Simulation summary

RbNi2CoO6 (space group P-31m), temperature: 300 | r2SCAN+U | lattice thermal conductivity in its best direction at 300 K by the Boltzmann equation in r2SCAN+U: 60.04 W/(m K) | lattice thermal conductivity in r2SCAN+U at 300 K in the worst direction: 1.84 W/(m K) | ratio of the lattice thermal conductivity in r2SCAN+U at 300 K in the best direction to that in the worst: 32.7 | mean lattice thermal conductivity with one isotope of each element at 300 K by the Boltzmann equation in r2SCAN+U: 45.25 W/(m K) | mean width of the phonons, as a share of their frequency, in r2SCAN+U at 300 K: 0.6 % | share of the heat-carrying phonons' scattering that is by four-phonon collisions at 300 K by the Boltzmann equation in r2SCAN+U: 8 %
Na2MgNi3O8 (space group No. 166), temperature: 300 | r2SCAN+U | lattice thermal conductivity in its best direction at 300 K by the Boltzmann equation in r2SCAN+U: 19.82 W/(m K) | mean lattice thermal conductivity with one isotope of each element at 300 K by the Boltzmann equation in r2SCAN+U: 14.87 W/(m K) | share of the heat-carrying phonons' scattering that is by four-phonon collisions at 300 K by the Boltzmann equation in r2SCAN+U: 9 % | free path beyond which half of the heat is carried at 300 K by the Boltzmann equation in r2SCAN+U: 33.0 nm